DFT results

With r2SCAN, we obtain for substitutional Ti at the Rh site of the Σ5 (310)[001] symmetric tilt grain boundary in CsCl-type RhAl (most stable solute configuration, Γ = 1/0.84 atoms/nm²) a d_min(Ti-Al) at the Ti solute of 2.71 Å, a d_min(Ti-Rh) at the Ti solute of 2.81 Å, a local magnetic moment of the Ti solute from Hirshfeld analysis of 0.75 μ_B and a Voronoi atomic volume of segregated Ti of 16.3 Å^3.